* clean monoclinic HfO2(-111) surface, C atom (bonded to 3 H and C; 2.1 Å above the adsorbate-free surface's top heavy atom; one of 2 alike) of intact adsorbed SiH3(NiPr2), adsorbate coverage of 0.76 per nm²: PBEsol ΔSCF on r²SCAN+rVV10 geometries (remark: its lab check passed, but had no case like this; at best metastable, as a reacted form is lower) core-level C 1s binding energy (from the vacuum level of the adsorbate-free surface, calibrated to one measured line) 289.95 eV
* zinc blende ZnO with Y on 12.5% of the cation sites and compensating vacancies on 6.25% of the cation sites, stress-free, one quasi-random Zn39Y6O48 cell: HSE06 on r²SCAN+rVV10 geometries (remark: this method missed its lab check) calculated band gap (counting any defect levels) 2.69 eV
* amorphous Ga-Zn-O with Ga:Zn = 5:1, O atom (bonded to 3 Ga and 1 Zn; 2.54 Å from the defect) at an O vacancy (charge +2; the missing O was bonded to 2 Ga and 2 Zn; nearest metals Ga at 2.2 Å, Ga at 2.4 Å, Zn at 2.5 Å, Zn at 2.8 Å and Ga at 3.4 Å): LAK on r²SCAN geometries (remark: such values missed their lab check; a learned potential made the glass) quadrupole coupling C_Q of ¹⁷O 1.63 MHz
* reaction Al(CH3)2Cl* → Al(CH3)Cl* + CH3* on Al-terminated γ-TiAl(110) precovered with 6.6 I per nm², lateral cell area: 1.37 nm²: harmonic transition-state theory on RPBE//rev-vdW-DF2 (remark: the saddle has no imaginary mode on a rigid slab; the surface itself rearranges; the layer rearranges into a higher form than its reference, and a lower one may exist; may include a further rebuilding of the surface; may be too fast, as any rise to the separated fragments isn't counted) log10 of the reaction probability per collision from the gas (300 °C, if the layer doesn't block it) -35.0
* Ta (P42/mnm), B migration by the interstitial mechanism, in the fastest direction, within the (001) plane: r²SCAN+rVV10 + harmonic transition-state theory on rescaled r²SCAN geometries and vibrations (remark: the same calculation in r2SCAN missed its lab check on diffusivities) log10 of the diffusivity in m²/s (100 °C) -20.6, log10 of the diffusivity in m²/s (400 °C) -13.9, log10 of the diffusivity in m²/s (800 °C) -10.8, activation energy of diffusion (Arrhenius slope at 400 °C) 1.11 eV, log10 of the diffusion prefactor D0 in m²/s (400 °C) -5.6
* hexagonal La2O3 (P-3m1, no. 164), Co atom occupying a La lattice site, charge -1, spin 3/2, about C3v symmetry, nucleus: Co with 4 O at 2.00 to 2.08 Å, part of the defect and with the most spin: PBEsol on HSE06 geometries (remark: transition-metal guests' couplings missed their lab check; the orbital term is left out, and may be large) isotropic ⁵⁹Co hyperfine coupling a -82.5 MHz, axial ⁵⁹Co hyperfine coupling b (A∥ = a + 2b) -53.7 MHz
* amorphous In-Ga-O with In:Ga = 2:1, Ga atom (bonded to 5 O; 3.33 Å from the defect) at an O vacancy holding one H (charge +1; as H on metal; the missing O was bonded to 1 In and 2 Ga; nearest metals In at 1.6 Å, Ga at 1.9 Å, Ga at 3.2 Å, In at 3.2 Å and Ga at 3.3 Å): DFT-r2SCAN (remark: not checked against measurements; a learned potential made the glass; includes a lasting rearrangement of the glass; without the cell's charged background, about 0.2 eV higher per unit of positive charge; with the core hole its sign may differ) initial-state Ga 1s binding-energy shift (relative to its element's mean in the defect-free film) -0.12 eV, initial-state Ga 1s binding-energy shift (relative to the same atom without the defect) 0.25 eV
* gaseous InCl2(AsH3), name: (arsine)dichloroindium: binary-encounter-Bethe (BEB) theory on Hartree-Fock orbitals with an ωB97M-V threshold (remark: this method missed its lab check) peak total electron-impact ionization cross section 15.1 Å²
* cubic Al (Fm-3m, no. 225), vacancy-assisted Bi migration, replacing aluminum, with an aluminum-site vacancy as its partner: DFT-r2SCAN magnetic moment of Bi (in the lowest state) 0 μB, relaxation volume (in the lowest state) 13.6 Å³, shortest Bi-Al distance (in the lowest state) 2.86 Å
* amorphous Ga-Zn-O with Ga:Zn = 1:1, Ga atom (bonded to 3 O and 1 H; to 4 O without the defect; 1.71 Å from the defect) at an O vacancy holding two H (charge +2; as one H on metal and a hydroxyl; the missing O was bonded to 2 Ga and 1 Zn; nearest metals Ga at 1.7 Å, Ga at 1.9 Å, Zn at 2.3 Å, Zn at 2.7 Å and Ga at 3.4 Å): DFT-r2SCAN (remark: not checked against measurements; a learned potential made the glass; without the cell's charged background, about 0.2 eV higher per unit of positive charge; with the core hole its sign may differ) initial-state Ga 1s binding-energy shift (relative to its element's mean in the defect-free film) 0.43 eV, initial-state Ga 1s binding-energy shift (relative to the same atom without the defect) 0.61 eV
* HfO2/Ge(001) stack, Ge atom (bonded to 3 Ge at 2.50 to 2.54 Å; 0.0 Å from the defect's centre; 0.2 Å into the Ge from the interface) at a Ge dangling bond (backed by three Ge) (charge -1; 0.2 Å into the Ge from the interface) in a stack: HSE06 ΔSCF (remark: atoms' shifts narrowly missed their lab check; one small model of the interface; includes a wider rearrangement of the stack) core-level Ge 2p binding-energy shift (relative to the mean line inside the Ge without the defect) -1.18 eV
* amorphous In-Ga-Zn oxide (In:Ga:Zn = 1:3:2), H atom (neighbours Ga at 1.60 Å (which has 3 O), Zn at 1.82 Å (3 O); nearest O at 2.54 and 2.64 Å) at an O vacancy with one H 2.2 Å away (charge -1; as H on metal; the missing O was bonded to 3 Ga; the metals nearest to the vacant site are Ga at 1.6 Å, Ga at 1.6 Å, Ga at 2.5 Å, Ga at 3.2 Å and Ga at 3.3 Å): LAK on r²SCAN geometries (remark: such values missed their lab check, which had only other elements; a learned potential made the glass; metals trap two of the electrons, and in HSE06 such forms are almost never as stable as charge +1) quadrupole coupling C_Q of ²H 0.074 MHz, field-gradient asymmetry η 0.32
* Sc at the coincidence interface of Cu(111) with N-terminated TiN(111), one solute atom per 0.66 nm², matched at 4:3 surface cells, rotated by 30°, TiN strained by -2.4% and -2.4%: DFT-PBEsol (remark: the same calculation in r2SCAN missed its lab check; an idealized interface, with no sites tried inside the TiN; the two sides sheared, so it depends on the coverage) Rice-Wang change in the work of separation per solute atom (negative if embrittling) (solute on the Cu fracture surface) 1.95 eV
* amorphous InGaZnO_x (In/Ga/Zn molar ratio 1/1/2), Ga atom (bonded to 4 O; 3.00 Å from the defect) at an O vacancy (charge 0; the missing O was bonded to 2 In, 1 Ga and 1 Zn; nearest metals Ga at 1.6 Å, In at 1.9 Å, Zn at 2.3 Å, In at 2.7 Å and Ga at 3.0 Å): LAK on r²SCAN geometries (remark: such values missed their lab check; a learned potential made the glass; includes a lasting rearrangement of the glass) quadrupole coupling C_Q of ⁷¹Ga 9.8 MHz
* Nb_n (n = 2) on O-precovered Mo(110) (½ ML O in threefold hollows, 2×1 periodicity), lowest-energy isomer located, incl. any surface reaction: DFT-PBEsol (remark: the same calculation in r2SCAN+rVV10 missed its lab check; it reacts with the surface, and a lower structure may well be missing; the program warned about an electronic state) binding energy per atom against free atoms (positive if bound) 7.48 eV
* amorphous In-Ga oxide (In:Ga = 1:2), O atom (bonded to 1 In and 2 Ga; 3.85 Å from the defect) at an O vacancy (charge 0; the missing O was bonded to 3 Ga; nearest metals Ga at 1.5 Å, In at 2.2 Å, Ga at 2.8 Å, Ga at 2.9 Å and Ga at 3.4 Å): DFT-r2SCAN (remark: not checked against measurements; a learned potential made the glass; with the core hole its sign may differ) initial-state O 1s binding-energy shift (relative to its element's mean in the defect-free film) 0.10 eV, initial-state O 1s binding-energy shift (relative to the same atom without the defect) -0.50 eV
* (110) surface of copper, initially bare, with 16.7 chlorine atoms added per square nanometer, recoil ejection of Cl from the surface, single trajectory, Cl bonded to 2 Cu atoms of the slab and 2.61 Å lower than the highest atom, given 5.866 eV of kinetic energy along the outward normal, 0.72 nm² supercell, T = 0 K: r²SCAN molecular dynamics rise of the Cl (at 77.76 fs) 3.57 Å, rise of the Cl (at 91.66 fs) 4.02 Å, rise of the Cl (at 110.13 fs) 4.55 Å, rise of the Cl (at 130.1 fs) 5.09 Å, rise of the Cl (at 147.74 fs) 5.53 Å
* amorphous Ga-Zn-O with Ga:Zn = 2:1, H atom (neighbours Ga at 1.56 Å (which has 3 O); nearest O at 2.60 and 2.62 Å) at an O vacancy holding one H (charge -1; as H on metal; the missing O was bonded to 3 Ga; nearest metals Ga at 1.2 Å, Ga at 1.8 Å, Ga at 2.8 Å, Ga at 2.9 Å and Zn at 3.5 Å): DFT-r2SCAN (remark: such values missed their lab check, which had only other elements; a learned potential made the glass; metals trap two of the electrons) quadrupole coupling C_Q of ²H 0.078 MHz, field-gradient asymmetry η 0.03
* orthorhombic (Pca2_1) Hf0.5Zr0.5O2(001) ferroelectric capacitor with Ta-terminated TaN(111) electrodes at zero bias, 8 cation planes thick, ordered alloy, rock-salt TaN strained to fit the film, abrupt single-domain model, polarization counted from cubic fluorite, with 1 O removed for each outermost cation at its top interface, polarized away from the top interface, at the interface that the polarization points away from: r²SCAN+rVV10 (remark: not checked against measurements) distance from the film's outermost cations to the electrode's first plane 2.68 Å, buckling of the electrode's first plane 0.14 Å, Bader charge of the nearer half of the electrode -3.11 e/nm²
* anatase TiO2 (101) (bulk I41/amd, free-standing slab, 6 cation layers), bare 2×1 supercell of 39 Å² with 1 La substituting for Ti and 1 interstitial H, dopants in the surface cation layer: LDA on r²SCAN+rVV10 geometries (remark: not checked against measurements) solution energy (taking up hexagonal La2O3 and H2O and giving off rutile TiO2) -0.278 eV per La, change on doping in the vacuum-level step (face near the dopants minus far face) -2.19 eV
* rhombohedral Bi2Se3, Mg at an interstitial site: r²SCAN+rVV10 distance from the Mg atom to its nearest neighbour, Se (charge +2) 2.72 Å
* Si3N4 on polar-face GaN, N atom (bonded to 1 H at 1.02 Å and 3 Ga at 1.92 to 1.95 Å; 3.2 Å from the defect's centre; 1.0 Å into the GaN from the interface at the N face (000-1) of GaN) at a Si dangling bond (backed by three N) with added OH (charge 0; 1.4 Å into the amorphous Si3N4 from the interface at the N face (000-1) of GaN) in a stack: r²SCAN ΔSCF on HSE06 geometries (remark: atoms' shifts narrowly missed their lab check; one small model of the interface) core-level N 1s binding-energy shift (relative to the same atom without the defect) -0.27 eV
* clean Co(0001), Cl atom (bonded to 3 Co of the surface) of the adsorbed product of the step SiCl4 → SiCl3* + Cl*, adsorbate coverage of 1.19 per nm²: RPBE ΔSCF on r²SCAN+rVV10 geometries (remark: its lab check passed, but had no case like this; the product may have lower forms) core-level Cl 2p3/2 binding energy (from the Fermi level, calibrated to one measured line) 198.65 eV
* GaP (F-43m) with Sn on 3.12% of the Ga sites (7.7×10²⁰ cm⁻³), periodic array of neutral dopants, at the undoped r2SCAN lattice, no spin-orbit coupling: LAK on r²SCAN geometries (remark: not checked against measurements) Fermi level above the conduction band edge (undoped host with as many electrons in rigid bands) 0.212 eV, density of states at the Fermi level (undoped host with as many electrons in rigid bands) 5.9e+21 per eV per cm³
* MgAl2O4 spinel (Fd-3m, no. 227), Au at an interstitial site: DFT-r2SCAN (remark: the spin is unsure; a lower state may be missing) unpaired electrons (charge +5) 0.0, unpaired electrons (charge +4) 1, unpaired electrons (charge +3) 0.0, unpaired electrons (charge +2) 1, unpaired electrons (charge +1) 0.0, unpaired electrons (charge -1) 0.0
* unsupported (111) nanosheet comprising 6 cationic layers of m-Hf0.5Zr0.5O2 (P21/c), Hf and Zr in alternate planes, bare, doped with 1 La for Hf and 1 interstitial H per 49 Å² cell, dopants in the outermost cation layer: r²SCAN+rVV10 (remark: not checked against measurements; the k-mesh can miss a band edge) ionisation energy (face near the dopants) 6.18 eV, ionisation energy (far face) 7.18 eV, electron affinity (face near the dopants) 1.88 eV, electron affinity (far face) 2.88 eV, calculated band gap (counting any surface states) 4.30 eV
* surface reaction HI(a) → H(a) + I(a) over Si-terminated NiSi2(111) precovered by I at 6.9 per nm², lateral cell area: 1.15 nm²: optB88-vdW//rev-vdW-DF2 (remark: not checked against measurements; an adsorbed state may be short-lived) reaction energy (each species adsorbed separately) -0.84 eV
* wurtzite AlN (P63mc), C on N's site next to Y on Al's site, charge 0, spin 1/2, about C3v symmetry, nucleus: Al with 4 N at 1.90 to 1.92 Å, 2.73 Å from the atom with the most spin: PBEsol on HSE06 geometries (remark: the isotropic part lacks core polarization) isotropic ²⁷Al hyperfine coupling a 2.65 MHz, axial ²⁷Al hyperfine coupling b (A∥ = a + 2b) 0.64 MHz
* (110) facet of CuCl, ligand transfer Cl* + Al(CH3)3 → CH3* + AlCl(CH3)2, which hands CH3 to a top Cu atom (originally bonded to 3 Cl), A = 1.60 nm² per surface cell: RPBE//r²SCAN+rVV10 (remark: not checked against measurements; the product has a lower form; the whole slab distorted, so it may not be the real surface) reaction energy (from the most strongly bound state found to the separated products) -0.02 eV
* amorphous InGaZnO_x (In/Ga/Zn molar ratio 1/4/1), O atom (of a hydroxyl; neighbours Zn at 1.92 Å (which has 3 O), Zn at 2.06 Å (4 O), Ga at 2.22 Å (6 O); H at 0.968 Å; 0.97 Å from the defect) at an O vacancy holding two H (charge +2; as one H on metal and a hydroxyl; the missing O was bonded to 1 In, 1 Ga and 2 Zn; nearest metals Zn at 1.9 Å, Zn at 2.0 Å, Ga at 2.2 Å, In at 2.4 Å and Ga at 3.5 Å): LAK on r²SCAN geometries (remark: such values missed their lab check; a learned potential made the glass; the structure isn't a minimum in HSE06) quadrupole coupling C_Q of ¹⁷O -7.02 MHz, field-gradient asymmetry η 0.55
* NO adsorbed on Ir(111) precovered with 1.9 (Cp) per nm², 1.61 nm² cell: r²SCAN+rVV10//rev-vdW-DF2 (remark: the same calculation in rev-vdW-DF2 missed its lab check on clean surfaces; the layer has a lower arrangement that the search missed) adsorption energy (negative if bound) -2.32 eV
* adsorbate-free CoSi2(111) cut to expose an intact Si-Co-Si sandwich layer, surface Co atom (bonded to 7 Si, and to I of the adsorbate; 0.5 Å below the adsorbate-free surface's top heavy atom; one of 3 alike) beside intact adsorbed SiI4, adsorbate coverage of 0.91 per nm²: r²SCAN+rVV10 (remark: at best metastable, as a reacted form is lower) shortest bond length Co-Si 2.25 Å, longest bond length Co-Si 2.36 Å, bond length Co-I (to the adsorbate) 2.78 Å